DFT results

crystal  symmetry  system  theory  inserted Li per f.u.
LiTi2V2O6  C2  element: Li  the filling of voids (a learned potential's choice of filling)  1
monoclinic Ti$_3$Li$_2$O$_6$  C2/m, #12  element: Li  the filling of voids (a learned potential's choice of filling)  1
cubic VScF$_6$  Fm-3m, #225  -  the filling of voids (a learned potential's choice of filling)  1
TiOF  P4/mmm  element: Li  the filling of voids (the only filling that fitted)  1
FeF3  Pm-3m  -  the filling of voids (a learned potential's choice of filling)  1